Computed values

Compound & Space group & Case & Theory & Remark & ¹⁷O isotropic hyperfine coupling constant [MHz] & ¹⁷O dipolar hyperfine coupling T (A∥ = a_iso + 2T) [MHz] & Electric quadrupole interaction constant eQV_zz/h of O-17 [MHz] & Quadrupole asymmetry parameter & Atomic spin population (Voronoi partitioning) [electrons] & PAW-sphere s spin population of the atom [electrons] \\
\hline
polar orthorhombic HfO2 & Pca2_1, No. 29 & vacancy-La pair (V_O–La_Hf), charge 0, spin 1/2, on the O site with 3 Hf at a mean 2.10 Å, about C1 symmetry, nucleus: O with 4 Hf at 2.12 to 2.24 Å, 2.17 Å from the atom with the most spin & HSE06 & the electron may be partly the host's own & -10.1 & -1.16 & -1.46 & 0.25 & 0.009 & 0.001 \\